DFT results

HSE06 run on WIrRh intermetallic, thin (010)-oriented layer, approximately 9 Å thick, indexed in the ordered unit cell, with Co on the outermost Ir sites finished: N(E) within ~0.2 eV of E_F = 0.464 states/eV per atom, spin polarization P close to the Fermi level = 0.98 %, largest local spin magnetic moment μ_spin = 2.030 μB
PBEsol run on USiS (P4/nmm, #129), (100) facet, 7.4-Å-thick slab finished: average nearest-neighbor distance ⟨d_NN⟩ = 2.575 Å, vertical distance between the film's topmost and bottommost nuclei = 5.869 Å, closest atom–atom distance = 2.462 Å
rVV10 run on ZrMo2VS8 (Imm2), W substituting for Mo, 1 in 4 finished: N(E) within ~0.4 eV of E_F = 0.255 states/eV per atom, spin polarization P close to the Fermi level = 44.90 %, total magnetic moment per cell = 2.285 μB, largest local spin magnetic moment μ_spin = 0.880 μB
r2SCAN+rVV10 run on zirconium trisulphide (P21/m, #11), Ga_Zr defect, on 1 of 8 sublattice sites finished: unit-cell parameter a = 5.144 Å, lattice parameter b = 3.653 Å, lattice parameter c = 9.106 Å, mean dopant-site bond length (CN = 8) = 2.754 Å, change in average atomic volume = 1.602 %
r2SCAN+D3(BJ) run on TaS2 (R-3m), Sc substituting for Ta, 1 in 8 finished: N(E) within ~0.4 eV of E_F = 0.397 states/eV per atom
HSE06 run on francium cadmium telluride Fr2CdTe2 (Ibam, #72), S_Te defect, on 1 of 12 sublattice sites finished: theoretical widest DOS gap near the Fermi level E_F = 2.365 eV, theoretical HOMO-LUMO gap = 2.365 eV
PET-OMat-S (machine-learned potential) run on orthorhombic beryllium silicon nitride, Ti_Si defect, on 1 of 8 sublattice sites finished: ΔE_sub = 0.69 eV
HSE06 run on In4NPAs2 (P-42m, #111), Ge_As defect, on 1 of 8 sublattice sites finished: ΔE_sub = 1.60 eV
r2SCAN run on ScPtAg intermetallic (P4/nmm, #129) finished: volume per atom = 18.0 Å3/atom
LDA run on Cu8GaGe2 (Immm) finished: N(E) within ~0.4 eV of E_F = 0.271 states/eV per atom
LDA run on NbVRu2 (P4/mmm) finished: theoretical E_g = 0.00 eV
HSE06 run on Bi2In2Sb2Te9, Sn substituting for Bi in a sheet, 1 in 4 (remark: doubtful: it includes the strain energy of another functional's geometry) finished: ΔE_sub = 0.31 eV